DFT results

With r2SCAN, we obtain for an amorphous SiO₂/HfO₂ gate stack with 75% Te–25% Zr oxide dipole layer (remark: a learned potential made the glass) a thickness added by the inserted layer of 3.36 Å and an energy per cation with respect to the bulk crystalline oxide of -0.151 eV. Calculations on CaTiO₃(100)/Sr₂B₂O₅(001) with r²SCAN+rVV10 with HSE06 band edges yield a valence band offset (CaTiO₃ relative to Sr₂B₂O₅) of 0.429 eV and a conduction band offset (CaTiO₃ relative to Sr₂B₂O₅) of -1.81 eV.